[r2SCAN] amorphous Ga-Zn oxide (Ga:Zn = 1:5), Zn atom (bonded to 4 O; 3.57 Å from the defect) at an O vacancy holding one H (charge +1; as H on metal; the missing O was bonded to 4 Zn; nearest metals Zn at 1.7 Å, Zn at 2.1 Å, Zn at 2.8 Å, Zn at 3.2 Å and Zn at 3.6 Å) (remark: such values missed their lab check; a learned potential made the glass; includes a lasting rearrangement of the glass; the sign means little, as η is near 1): ⁶⁷Zn quadrupolar coupling constant C_Q = -33.8 MHz, quadrupolar asymmetry = 0.93
[HSE06 on r2SCAN geometries] amorphous In-Ga-Zn-O (In:Ga:Zn = 1:1:2), Zn atom (bonded to 4 O; 3.00 Å from the defect) at interstitial H (charge +1; as a hydroxyl; nearest metals Zn at 2.5 Å, Zn at 2.6 Å, Zn at 2.6 Å, Zn at 2.9 Å and Zn at 3.0 Å) (remark: such values missed their lab check; a learned potential made the glass; includes a lasting rearrangement of the glass): ⁶⁷Zn quadrupolar coupling constant C_Q = -20.4 MHz